Calculated properties

formula; case; functional; remark; result
a-InGaZnO4 (cooling rate 3 K/ps); "Ga atom (neighbours O at 1.83, 1.84 and 1.88 Å; nearest metal Zn at 2.97 Å; 1.6 Å from the defect) with the most spin in its sphere at an O vacancy (charge +1; the missing O was bonded to 2 Ga and 1 Zn; nearest metals Ga at 1.6 Å, Zn at 1.7 Å, Ga at 2.1 Å, Zn at 3.6 Å and Zn at 3.6 Å)"; r²SCAN; "not checked against measurements; a learned potential made the glass; this method's Ga and In couplings were 30 to 70% too small in two measured radicals; the isotropic part lacks core polarization; this form is never the stable one in HSE06"; "Ga-69 isotropic HFCC 1418 MHz; principal value of A(⁶⁹Ga) with the smallest magnitude 1349 MHz; gallium-69 principal hyperfine parameter A of intermediate magnitude 1352 MHz; largest-magnitude principal value of the ⁶⁹Ga hyperfine tensor 1551 MHz"
Si-I; Nb on a lattice site (Nb_{Si}), charge -1, spin 1, about Td symmetry, nucleus: Si with 4 Si at 2.34 to 2.36 Å, 3.89 Å from the atom with the most spin, mean of 12 alike; DD-PBE0 on HSE06 geometries; the isotropic part lacks core polarization; "isotropic hyperfine constant a(²⁹Si) -24.1 MHz; anisotropic HF interaction constant b for ²⁹Si (defined by A∥ = a + 2b) -0.67 MHz"
wurtzite-type GaN with calcium substituted on 12.5% and hafnium on 12.5% of the cation sites; stress-free, one quasi-random Ga36Ca6Hf6N48 cell, single domain; HSE06; not checked against measurements; "C11 275 GPa; C12 128 GPa; C13 108 GPa; C33 250 GPa; C44 77 GPa"
HfO2:(Lu,Nb) in the polar Pca2₁ phase, on 3.12% and 3.12% of cation sites respectively; stress-free, one quasi-random Hf30LuNbO64 cell; GGA-PBEsol; not checked against measurements; "polycrystalline bulk modulus in the Hill approximation 217 GPa; polycrystalline shear modulus in the Hill approximation 112 GPa"
organosilicate glass (SiCOH) with CH2 as a quarter of its bridges (modelled as Si32C16O48H32); reaction Si-O + HCl → Si-Cl + H-O of one molecule with one Si-O bond, at the bond with the lowest transition state found; r²SCAN+rVV10; "barely checked against measurements; the glass is a bond-switching model; probably about 0.2 eV too low, to judge by coupled cluster on molecules; the attacked bond doesn't fully break"; activation energy relative to the molecule's lowest-energy state next to the bond 1.31 eV
amorphous In-Zn-O with In:Zn = 1:3; "Zn atom (bonded to 3 O; to 4 O without the defect; 2.19 Å from the defect) at an O vacancy (charge 0; the missing O was bonded to 4 Zn; nearest metals Zn at 1.5 Å, Zn at 1.9 Å, Zn at 2.2 Å, Zn at 2.3 Å and Zn at 3.3 Å)"; r²SCAN; "such values missed their lab check; a learned potential made the glass; includes a lasting rearrangement of the glass"; "⁶⁷Zn quadrupole coupling C_Q (eQV_zz/h) -15.0 MHz; electric-field-gradient (EFG) asymmetry η 0.81"
SiCl(CH3)3 + Si2H6 → SiHCl(CH3)2 + CH3SiH2SiH3 (gas-phase ligand exchange); -; ωB97X-D3(BJ); -; "reacting Si-C bond length in reactant 1 1.86 Å; Si–C Mayer bond order in the first reactant (reacting bond) 1.15; Hirshfeld stockholder charge of the first reactant's silicon atom 0.39 e; reacting Si-H bond distance in reactant 2 1.49 Å; Si–H Mayer bond order in the second reactant (reacting bond) 0.95; Hirshfeld charge of the reacting Si atom in the second reactant 0.2 e"
gas-phase electron-impact dissociative ionization e + SnCl2(NH2) → SnCl(NH2)⁺ + Cl + 2e; -; PBE0-D3(BJ)//ωB97X-D3(BJ); not checked against measurements; thermodynamic threshold energy at 0 K 10.97 eV
Sn in place of one Ni atom 2.1 Å below the Al/Ni-terminated NiAl(110) surface; -; r²SCAN+rVV10 on rescaled rev-vdW-DF2 geometries; "the same calculation in rev-vdW-DF2 missed its lab check on pure metals; metastable, as a structure with a displaced host atom lies over 1 eV lower"; "substitution energy (Sn taken from solid α-Sn, Ni returned to ferromagnetic solid Ni) 3.04 eV; E_seg (vs. equivalent site 4.2 Å deep, negative when this site is preferred) -0.79 eV"
wurtzite Al0.67Sc0.33N with Mg on 12.5% of the cation sites and compensating vacancies on 4.17% of the N sites; stress-free, one quasi-random Al26Sc16Mg6N46 cell; r²SCAN; not checked against measurements; "lattice constant a 3.334 Å; cell parameter c 4.918 Å"
(111) face of germanium capped with hydrogen atoms; "reaction PH3(g) + H* → PH2* + H2(g) (exchange with a surface group; the two bonds swap partners) at a surface Ge atom, 1.25 nm² cell"; transition-state theory on rev-vdW-DF2//r²SCAN+rVV10; not checked against measurements; "lg(r/s⁻¹) per free surface site, gas → TS, 1 Torr, 300 °C -11.5; lg(r/s⁻¹) per free surface site, gas → TS, 1 Torr, 400 °C -9.3; lg(r/s⁻¹) per free surface site, gas → TS, 1 Torr, 500 °C -7.6"
reaction Ti(N(CH3)2)2* → Ti(N(CH3)2)* + N(CH3)2* on Si-terminated C49-TiSi2(021) (axes a < c < b); -; harmonic transition-state theory on RPBE//rev-vdW-DF2; -; "log₁₀ of the forward rate constant kf (s⁻¹) at 200 °C 12.9; log₁₀ of the forward rate constant kf (s⁻¹) at 300 °C 12.9; log₁₀ of the forward rate constant kf (s⁻¹) at 400 °C 13.0; base-10 logarithm of the per-site reverse rate constant in s⁻¹ at 300 °C and unit coverages 9.5"